Computed values

With PBEsol, harmonic, we obtain for filled skutterudite LaOs4P12 (Im-3) (element: La) a DFT-PBEsol per-axis ⟨u²⟩^(1/2) of La at T = 298 K of 0.084 Å.

Calculations on TaOF3 (Cmcm) with HSE06 yield a computed minimum direct band gap of 4.82 eV.

With HSE06, we obtain for Li4MnVO8 (F-43m) a computed band gap of 1.85 eV.

Calculations on NaCrSe2 (R-3m) with HSE06 yield a computed band gap of 1.45 eV.

Calculations on LuAgSeS (I4_1md) with r2SCAN yield a ρ of 7.33 g/cm³, a signed distance to the hull of all other phases (positive above) of 55 meV/atom and a cohesive energy of the solid of 4.57 eV atom⁻¹.

With HSE06, on the structure from r2SCAN+rVV10, of the electrons alone, we obtain for Li2PtN2 (P-3m1) an index of refraction calculated with HSE06 of 2.958 and a HSE06-calculated refractive-index anisotropy Δn of 1.020.

Calculations on Zr2TlC (P63/mmc) with r2SCAN yield a ρ of 8.93 g/cm³, a signed distance to the hull of all other phases (positive above) of -63 meV/atom, a cohesive energy of the solid of 6.02 eV atom⁻¹ and a DOS at E_F of 0.28 per eV per atom. When it is measured, the density is 9.17 g/cm³ (M2AX (211 MAX phase), theoretical density from lattice parameters).

Calculations on NaGeTaO5 (C2/c) with r2SCAN yield a computed band gap of 4.06 eV.

With a learned potential, on a structure that the potential relaxed and DFT didn't, we obtain for BaPt2P2S (Pmmn) an equilibrium volume V_0 from ML force field relaxation only (no DFT relaxation) of 21.91 Å³ per atom, a MLIP formation energy (MLIP-relaxed structure, no DFT relaxation) of -0.701 eV atom⁻¹ and a MLIP energy above competing phases (MLIP-relaxed structure, no DFT relaxation) of 510 meV/atom.

With r2SCAN, we obtain for FeIr3 (Cmmm) a ρ of 19.00 g/cm³, a signed distance to the hull of all other phases (positive above) of 7 meV/atom, a cohesive energy of the solid of 6.62 eV atom⁻¹ and a DOS at E_F of 0.80 per eV per atom. Experiment gives FeIr3 (chengdeite, Pm-3m) a density of 19.3 g/cm³ (X-ray density).

Calculations on LaAlSi2 (P-3m1) with r2SCAN+rVV10 yield a ρ of 4.27 g/cm³, a signed distance to the hull of all other phases (positive above) of -7 meV/atom, a cohesive energy of the solid of 4.97 eV atom⁻¹ and a DOS at E_F of 0.28 per eV per atom.

With r2SCAN with independent particles and r2SCAN's gap, we obtain for NaCa2BiH2 (Cmcm) an ε_∞ (IPA) of 7.53 and a difference in optical absorption threshold between polarizations of 0.16 eV.

With HSE06, we obtain for defect chalcopyrite HgAl2S4 an E_form of -0.97 eV atom⁻¹.

With PBE, we obtain for HfNiSb (Pnma) a ρ of 11.17 g/cm³, a signed distance to the hull of all other phases (positive above) of 51 meV/atom, a cohesive energy of the solid of 5.12 eV atom⁻¹ and a DOS at E_F of 0.55 per eV per atom.

Calculations on ordered InOI0.5Cl0.5 (Pmm2) with r2SCAN+rVV10 yield a ρ of 5.39 g/cm³, a signed distance to the hull of all other phases (positive above) of 30 meV/atom and a cohesive energy of the solid of 3.79 eV atom⁻¹.

Calculations on PdCd2 (Pnma) with LDA yield a ρ of 10.79 g/cm³ and a DOS at E_F of 0.24 per eV per atom.